{"formula": "Nb", "case": "vacancy-mediated Cr diffusion on the Nb sublattice, path: the lowest for long-range travel", "xc": "PBEsol", "remark": "this method makes the host too soft in shear; an unconfirmed saddle; this method missed its lab check", "biaxial strain sensitivity of the activation energy for migration, (110) plane, tension positive, signed minimum over orientations [meV/%]": -67, "biaxial strain sensitivity of the activation energy for migration, (110) plane, tension positive, signed maximum over orientations [meV/%]": 35, "strain sensitivity of the diffusion (migration) barrier, ∂E_m/∂ε, uniaxial stress along [100], tension positive [meV/%]": -10}